## Ni2In-type Rb2S (P63/mmc)
GW (G₀W₀@LDA) results
computed E_g^dir: 3.718 eV

## Mg3S2Se (P-3m1), -2% (11-20) biaxial strain
GW (G₀W₀@PBE) results
computed E_g^dir: 4.448 eV

## LiInBr2I2 (P2/m), +1% (100) biaxial strain
HSE06@PBE results
computed E_g^dir: 2.596 eV

## ferroelectric caesium dihydrogen phosphate, under biaxial strain of -2.4% in the (001) plane, other dimensions fixed
PBEsol results
computed E_g^dir: 5.623 eV

## Ge9Si (I-4m2), +2.4% (001) biaxial strain
HSE06 results
computed E_g^dir: 0.527 eV

## Na6SbBi (P-6m2), +1% uniaxial strain parallel to [0001]
r²SCAN results
computed E_g^dir: 0.560 eV

## Pb2ZrSnO6 (R3m), under biaxial strain of +1.6% in the (0001) plane, other dimensions fixed
PBE0@PBE results
remark: doubtful: the step to a band edge, which was taken from another method's bands, may not hold here
computed E_g^dir: 5.215 eV

## K3Li3PAs (R3m)
PBE results
computed E_g^dir: 1.264 eV

## Ga2NCl (Pmn2_1)
LDA results
computed E_g^dir: 1.904 eV

## rock-salt rubidium iodide, 1.5 GPa
PBE0@PBE results
computed E_g^dir: 5.757 eV
experiment: RbI (rock salt, Fm-3m) at ambient pressure: band gap = 6.3 eV (mostly low-temperature values)

## SiGe3O8 (C2), +1% uniaxial strain along [010]
HSE06 results
computed E_g^dir: 5.788 eV

## HfGeSi2O8 (Cmm2)
HSE06 results
computed E_g^dir: 4.578 eV

## TlGeI3 (R3m)
PBEsol results
computed E_g^dir: 0.458 eV

## Pb6S5Se (P-3m1), +2.4% biaxial strain in the (0001) plane, other dimensions held
LDA results
computed E_g^dir: 0.426 eV

## Ga4As3Sb (R3m)
HSE06 results
computed E_g^dir: 0.423 eV
experiment: GaAs0.75Sb0.25 (alloy, F-43m): band gap = 1.08 eV (film, 300 K, photoemission)

## HfSeO5 (Pnma)
HSEsol results
computed E_g^dir: 4.442 eV